{"formula": "sphalerite (ZnS)", "case": "Au dopant on a Zn site, lowest-energy configuration for each charge state", "xc": "DD-r2SCAN", "remark": "the spin is unsure; not checked against measurements", "transition level above valence band (+1/0) [eV]": 0.44, "pressure coefficient of the transition level's height above the valence band (+1/0) [meV/GPa]": -12, "pressure coefficient of the transition level's depth below the conduction band (+1/0) [meV/GPa]": 74}
{"formula": "diamond cubic Si", "case": "substitutional Au next to vanadium at an interstitial site, total magnetic moment 2 μB for q = +2 and 1 μB for q = +1", "xc": "DFT-HSE06", "remark": "may be a broken-symmetry spin state", "transition level above valence band (+2/+1) [eV]": 0.09, "transition level below conduction band (+2/+1) [eV]": 1.05}
{"formula": "bixbyite In2O3", "sg": "Ia-3", "case": "Ga on In's site next to a vacancy of In, on the In site with 6 O neighbours at a mean 2.19 Å and the In site with 6 O neighbours at a mean 2.19 Å, net spin 1 μB at charge 0 and 0 μB at charge -1", "xc": "HISS", "remark": "this method missed its lab check", "transition level above valence band (0/-1) [eV]": 2.69, "transition level below conduction band (0/-1) [eV]": 0.85}
{"formula": "Mg3CdTe4", "sg": "P-43m, No. 215", "case": "P dopant on a Mg site, alloy with an ordered atomic arrangement", "xc": "r2SCAN+rVV10 with HSE06 band edges", "remark": "spin-orbit coupling matters here, and is left out; a charge may not be stable; the host's gap may be too narrow", "transition level above valence band (+2/+1) [eV]": 0.27, "transition level below conduction band (+2/+1) [eV]": 2.48, "transition level above valence band (-1/-2) [eV]": 2.46, "transition level below conduction band (-1/-2) [eV]": 0.29}
{"formula": "3C-SiC", "sg": "F-43m, No. 216", "case": "Mo dopant on a Si site, total magnetic moment 1 μB for q = +1 and 2 μB for q = 0", "xc": "DFT-r2SCAN", "remark": "this method missed its lab check", "transition level above valence band (+1/0) [eV]": 0.93, "transition level below conduction band (+1/0) [eV]": 0.79}
{"formula": "wurtzite AlN", "sg": "P63mc, No. 186", "case": "B dopant on an Al site next to a N vacancy, total magnetic moment 1 μB for q = +2 and 0 μB for q = +1", "xc": "DD-r2SCAN", "transition level above valence band (+2/+1) [eV]": 2.03, "transition level below conduction band (+2/+1) [eV]": 4.62}
{"formula": "HfZrO4", "sg": "Cmmm, No. 65", "case": "Rh dopant on a Zr site", "xc": "DFT-HSE06", "remark": "less sure for a partly filled d or f shell; a charge may not be stable; the host's gap may be too narrow", "transition level above valence band (+2/+1) [eV]": 0.29, "transition level below conduction band (+2/+1) [eV]": 5.07}
{"formula": "Ta_Hf + V_S complex in suspended monolayer 1T-HfS2", "xc": "rev-vdW-DF2", "remark": "depends on the cell's size; a carrier spreads over the cell; such values missed their lab check", "transition level above valence band (0/-1) [eV]": 1.35, "transition level below conduction band (0/-1) [eV]": -0.13, "transition level relative to the vacuum level (0/-1) [eV]": -5.17}
{"formula": "2H-MoS2", "sg": "P63/mmc, No. 194", "case": "H at an interstitial site, total magnetic moment 0 μB for q = +1 and 1 μB for q = 0", "xc": "DD-r2SCAN", "transition level above valence band (+1/0) [eV]": 0.85, "transition level below conduction band (+1/0) [eV]": 0.52}
{"formula": "alpha-Al2O3", "case": "C dopant on an Al site next to an Al vacancy, lowest-energy configuration for each charge state", "xc": "DFT-HSE06", "remark": "not checked against measurements", "transition level above valence band (-1/-2) [eV]": 1.68, "pressure coefficient of the transition level's height above the valence band (-1/-2) [meV/GPa]": 4, "pressure coefficient of the transition level's depth below the conduction band (-1/-2) [meV/GPa]": 47}
{"formula": "ferroelectric LiTaO3", "sg": "R3c, No. 161", "case": "Co at an interstitial site", "xc": "G0W0@r2SCAN + r2SCAN relaxation energies", "remark": "a lower state may be missing; less sure for a partly filled d or f shell; the host's gap is unsure; not converged with the cell's size; not checked against measurements", "transition level above valence band (+4/+3) [eV]": 1.23}
{"formula": "rutile SnO2", "case": "Ga dopant on a Sn site next to a Sb dopant on a Sn site, lowest-energy configuration for each charge state", "xc": "DFT-HSE06", "remark": "not checked against measurements", "transition level above valence band (+1/0) [eV]": 0.37, "pressure coefficient of the transition level's height above the valence band (+1/0) [meV/GPa]": -7, "pressure coefficient of the transition level's depth below the conduction band (+1/0) [meV/GPa]": 62}
{"formula": "HfO2", "sg": "Pca21, No. 29", "case": "Co dopant on a Hf site", "xc": "r2SCAN with HSE06 band edges", "remark": "less sure for a partly filled d or f shell; an unsure finite-size correction; the carriers may be the host's own; a charge may not be stable; the host's gap may be too narrow; this method missed its lab check", "transition level above valence band (-3/-5) [eV]": 5.71, "transition level below conduction band (-3/-5) [eV]": 0.37}
{"formula": "Si2N2O", "sg": "Cmc21", "case": "Ni on Si's site, net spin 5 μB at charge +1 and 4 μB at charge 0", "xc": "HISS", "remark": "the spin is unsure; this method missed its lab check", "transition level above valence band (+1/0) [eV]": 0.90, "transition level below conduction band (+1/0) [eV]": 6.53}
{"formula": "InAlP2", "sg": "P-4m2, No. 115", "case": "B at an interstitial site", "xc": "r2SCAN with HSE06 band edges", "remark": "a lower state may be missing", "transition level above valence band (+3/+1) [eV]": 0.45, "transition level below conduction band (+3/+1) [eV]": 1.82, "transition level above valence band (+1/0) [eV]": 1.45, "transition level below conduction band (+1/0) [eV]": 0.81, "transition level above valence band (0/-1) [eV]": 1.78, "transition level below conduction band (0/-1) [eV]": 0.48}
{"formula": "Cl on N's site beside Cl on N's site in free-standing monolayer h-BN", "xc": "rev-vdW-DF2", "remark": "the same atoms are lower as another defect; an unsure charge correction; such values missed their lab check", "transition level above valence band (+2/+1) [eV]": -1.06, "transition level relative to the vacuum level (+2/+1) [eV]": -7.03, "transition level above valence band (-1/-2) [eV]": 5.40, "transition level relative to the vacuum level (-1/-2) [eV]": -0.57}
{"formula": "inverse spinel Zn2SnO4", "sg": "P4122, No. 91", "case": "Zr dopant on a Zn site, site 4a, first coordination shell 6 × O, average site–O distance 2.13 Å", "xc": "HSE06 + a hydrogenic model with r2SCAN's band mass", "remark": "less sure for a partly filled d or f shell; the host's gap may be too narrow", "transition level above valence band (+2/+1) [eV]": 3.20, "transition level below conduction band (+2/+1) [eV]": 0.11, "transition level above valence band (+1/0) [eV]": 3.28, "transition level below conduction band (+1/0) [eV]": 0.03}
{"formula": "diamond (C)", "case": "substitutional Mg, total magnetic moment 2 μB for q = 0 and 1 μB for q = -1", "xc": "HISS", "remark": "this method missed its lab check", "transition level above valence band (0/-1) [eV]": 2.38, "transition level below conduction band (0/-1) [eV]": 3.64}
{"formula": "cubic Sc2O3", "sg": "Ia-3", "case": "Zr on Sc's site, on the Sc site with 6 O neighbours at a mean 2.12 Å, net spin 1 μB at charge 0 and 0 μB at charge -1", "xc": "DD-r2SCAN", "remark": "one charge is never the lowest (negative U)", "transition level above valence band (0/-1) [eV]": 5.83, "transition level below conduction band (0/-1) [eV]": 0.88}
{"formula": "cubic Y2O3", "sg": "Ia-3, No. 206", "case": "Ti dopant on an Y site, Y site, CN = 6 (O), d_avg = 2.28 Å, M = 1 μB (q = 0), 2 μB (q = -1)", "xc": "DFT-HSE06", "transition level above valence band (0/-1) [eV]": 5.24, "transition level below conduction band (0/-1) [eV]": 0.42}
{"formula": "α-GaN", "case": "Al dopant on a Ga site next to a N self-interstitial, lowest-energy configuration for each charge state", "xc": "DFT-r2SCAN", "remark": "not checked against measurements", "transition level above valence band (+1/0) [eV]": 1.39, "pressure coefficient of the transition level's height above the valence band (+1/0) [meV/GPa]": -14, "pressure coefficient of the transition level's depth below the conduction band (+1/0) [meV/GPa]": 49}
{"formula": "β-Si3N4", "case": "B dopant on a Si site next to a C dopant on a Si site, net spin moment: 2 μB for charge +1, 1 μB for charge 0, metastable defect configuration for charge 0", "xc": "DFT-r2SCAN", "remark": "this method missed its lab check", "transition level above valence band (+1/0) [eV]": 0.31, "transition level below conduction band (+1/0) [eV]": 4.68}
{"formula": "α-quartz SiO2", "case": "Mg dopant on a Si site next to a P dopant on a Si site, lowest-energy configuration for each charge state", "xc": "DFT-HSE06", "remark": "its two charges lie on unlike sites or axes; not checked against measurements", "transition level above valence band (0/-1) [eV]": 2.18, "pressure coefficient of the transition level's height above the valence band (0/-1) [meV/GPa]": 5, "pressure coefficient of the transition level's depth below the conduction band (0/-1) [meV/GPa]": 100}
{"formula": "cubic GaAs", "case": "Cu dopant on a Ga site next to a Si dopant on a Ga site, lowest-energy configuration for each charge state", "xc": "DFT-HSE06", "transition level above valence band (0/-1) [eV]": 0.28, "pressure coefficient of the transition level's height above the valence band (0/-1) [meV/GPa]": 0, "pressure coefficient of the transition level's depth below the conduction band (0/-1) [meV/GPa]": 117}